DFT results

Compound & Symmetry & Case & Functional & Remark & Result \\
\hline
W & #229 & Mo replacing W at the peak of the γ-surface path for a 1/2[1$\bar{1}$1] displacement on (110) & r²SCAN & - & Bader charge on Mo at the site closest to the fault plane 0.14 e; d$_{min}$(Mo–X) at the site nearest the fault plane, X = any neighboring atom 2.742 Å; molybdenum Bader net charge away from the fault (bulk-like site) 0.17 e; distance between Mo and its closest neighboring atom, far from the fault 2.742 Å; V$_{rel}$ (far from the fault) -0.2 Å3 \\
clean Cu(111) surface & - & reaction HfCp(NMe2)3 → Hf(C5H5)(NMe2)2* + NMe2* (HfCp(NMe2)3 = (cyclopentadienyl)tris(dimethylamido)hafnium) at a full inhibitor layer of methanesulfonic acid (bound by MeSO3H → CH3SO3* + ½ H2; 5.4 per nm²), cell footprint 1.48 nm² & r2SCAN+rVV10 & not checked against measurements; a surface atom is drawn up, over an unknown barrier; includes a rearrangement of the surface; the inhibitors move aside, over an unknown barrier; the reference layer relaxed to a lower form & reaction energy with the products still adsorbed, referenced to the separated reactants 0.58 eV \\
the reaction MoO(C2H5)Cl2* → MoOCl2* + C2H5* on Mo(110) & - & - & r2SCAN+rVV10//rev-vdW-DF2 & this method puts whole depositions too far uphill & ΔE of reaction with adsorbates at infinite separation -0.25 eV \\
non-crystalline SiO$_{2}$ with 4.1 surface OH groups per square nanometer & - & reaction BuCCH → C6H10(HO)* (in which the surface's Si-O bond parts, with what it took from the surface in brackets; BuCCH = 1-hexyne), cell footprint 1.45 nm² & ωB97M-V//r2SCAN+rVV10 & not checked against measurements; one patch of a glass that a learned potential made; the slab has a lower form & reaction energy with the products still adsorbed, referenced to the separated reactants -0.65 eV \\
Al$_{5}$W & #182 & Va$_\text{W}$ center & r²SCAN & - & relaxation volume in a 216-site supercell 1.7 Å3; distance from the vacancy to the nearest Al atom 2.71 Å \\
polar orthorhombic (Pca21) ZrO2 with Al on 6.25% of the cation sites, Ga on 6.25% of the cation sites and compensating vacancies on 3.12% of the O sites & - & stress-free, one quasi-random Zr28Al2Ga2O62 cell, uniform polarization reversal with oxygen crossing the cation planes, through Pbcm & r2SCAN+rVV10 & not checked against measurements; the polar phase is strongly distorted; includes an atom's hop to another site & energy barrier to polarisation reversal, ΔE$_{b}$ 139.3 meV per formula unit; energy of the switched state relative to the initial state, with the dopant sites unchanged 24.5 meV per formula unit; spontaneous polarization P$_{s}$ (half the switched charge along c) 78.6 μC/cm2 \\
perovskite SrTiO$_{3}$ supercell of 8 formula units with 2 Ti replaced by Ga and 1 O removed & - & lowest arrangement found, stress-free, space group Pmm2, pseudocubic axes a ≤ b ≤ c & r2SCAN+rVV10 & this method missed its lab check; the cell is polar, so this may be a frozen ferroelectric's response; its symmetry isn't settled; omits the quantum motion that keeps real SrTiO3 non-polar & soft-mode frequency ω$_{s}$ in the a direction 44 cm⁻¹; soft-mode frequency (E ∥ b) -17 cm⁻¹; ω$_{soft}$ (E ∥ c) 60 cm⁻¹; soft-mode dielectric strength normalised to the sum over all polar phonons (E ∥ a) 0.12; soft-mode fraction of the ionic dielectric constant along b 0.39; c-axis soft-mode contribution normalized to the c-axis ionic dielectric constant 0.97 \\
surface decomposition of SiBrCH3* to SiCH3* + Br* on the Si termination of TiSi2(111) in the C54 phase & - & - & RPBE//rev-vdW-DF2 & not checked against measurements & ΔE of reaction with adsorbates at infinite separation 0.10 eV \\
Si(SiH$_{3}$)(SnH$_{3}$)(OH)-H + OH⁻ (aqueous Si-H cleavage, SiGeSn cluster model) & - & microsolvated by 3 extra waters, 1 mol/L etchant, associative route & r2SCAN-D4/SMD//B3LYP-D4 & this method missed its lab check & free energy of the pre-reaction complex with respect to the isolated reactants at 25 °C -22.0 kJ/mol; G(TS1) − G(separated reactants) for Si–O formation at 25 °C 31.1 kJ/mol; Gibbs free energy at 25 °C of adduct intermediate Int1 referenced to the infinitely separated reactants 7.7 kJ/mol; Gibbs free energy of TS2 (Si–H bond cleavage) relative to the separated reactants at 25 °C 33.4 kJ/mol; ΔG(IM2) relative to isolated reactants (bond cleaved, new group on central atom, T = 25 °C) 9.6 kJ/mol; ΔG$_{PC}$ relative to isolated reactants (T = 25 °C) -89.1 kJ/mol \\
amorphous In-Zn oxide (In:Zn = 1:3) & - & O atom (bonded to 1 In and 3 Zn at 2.01 to 2.18 Å), defect-free, quenched sample 4 & LAK on r2SCAN geometries & such values missed their lab check; a learned potential made the glass & ¹⁷O quadrupolar coupling constant C_Q -1.65 MHz \\
atomic N adsorbed on hydroxylated rutile SnO2(110), with 4.7 terminal OH and 4.7 bridging OH per nm² & - & coverage of 0.78 nm⁻² & r2SCAN+rVV10 & the gap nearly closes, so it's sensitive to the cell and method; a lower structure may have been missed; at best metastable, as a reacted form is lower in r2SCAN+rVV10; a bond of the surface opens & net Bader charge of the adsorbate -0.01 e; vacuum-level change caused by the adsorbate -0.84 eV; absolute Hirshfeld spin moment of the adsorbate 1.29 μ_B \\
the reaction RhCl(CO)2* → Rh(CO)2* + Cl* on Si-terminated MnP-type RhSi(011) (axes b < a < c) & - & - & RPBE//rev-vdW-DF2 & this method puts whole depositions too far uphill & ΔE of reaction with adsorbates at infinite separation -0.94 eV \\
gas-phase ion-pair formation e⁻ + MoCp(allyl)(CO)2 → MoCp(CO)2⁺ + allyl⁻ + e⁻ & - & - & ωB97M-V//ωB97X-D3(BJ) & not checked against measurements; a ground state's spin is unsure & reaction threshold energy from thermochemistry at 0 K 9.66 eV \\
rearranged bare monoclinic HfO$_{2}$(001) after adsorption of 2.8 HCl/nm² & - & simulation cell with a 1.05 nm² cross-section parallel to the surface & r2SCAN+rVV10 & from a provisional projection & average ICOHP of the Cl-Hf bonds for added Cl coordinated to 2 Hf -3.22 eV; average covalent bond order ICOBI between Cl and Hf for newly added Cl bonded to 2 Hf 0.47 \\
gas-phase dissociative ionization e⁻ + MoCp(allyl) → Mo(allyl)⁺ + Cp + 2 e⁻ & - & - & r2SCAN-D4//ωB97X-D3(BJ) & not checked against measurements; a ground state's spin is unsure & reaction threshold energy from thermochemistry at 0 K 10.03 eV \\
Hf$_{0.5}$Zr$_{0.5}$O$_{2}$ with the monoclinic P21/c structure, Ca acceptors on 3.12% of the cation sublattice, O-site vacancies (1.56%) providing charge compensation & - & in-plane cell vectors of the polar phase's (111) plane scaled by +1% biaxial strain, own orientation of lowest energy, one special quasi-random Zr$_{16}$Hf$_{15}$CaO$_{63}$ cell & LDA & not checked against measurements & minimum pseudocubic lattice parameter 4.894 Å; intermediate pseudocubic lattice parameter 5.038 Å; longest pseudocubic lattice parameter 5.263 Å \\